DFT results

At the PBEsol ΔSCF on r2SCAN+rVV10 geometries level, an O atom (bonded to C and Al) of intact adsorbed AlMe2(OiPr) on α-cristobalite SiO₂(101) slab terminated by 2.4 Me3SiO and 2.4 OH groups per nm² of surface (at a coverage of 0.61/nm²) (remark: not checked against measurements; one of several forms of this termination) shows an O 1s core-level shift with respect to O bound to C and Al in gaseous dimethylaluminum isopropoxide of -1.73 eV.

According to r2SCAN ΔSCF, the Hf–Li complex (Hf(In)–Li(Zn)) in monoclinic indium gallium zinc oxide InGaZnO₄ (P2/m, no. 10) (Ga and Zn ordered in rows, charge 0, on the In site with 6 O at 2.17 to 2.23 Å, atom: O with 1 Li at 1.99 Å, 1 Hf at 2.03 Å and 2 In at 2.13 to 2.15 Å, 2.0 Å from the defect) (remark: such values missed their lab check) has an oxygen 1s core-electron binding energy minus its value at the same site in the defect-free lattice of -0.27 eV, an O 1s core-level shift with respect to the site-averaged pristine bulk value of -0.50 eV, an initial-state term of ΔEB(O 1s) (defective minus perfect crystal, same site) of -0.47 eV and a core-hole screening component of the oxygen 1s XPS chemical shift vs. the same crystallographic site in the defect-free crystal of 0.20 eV.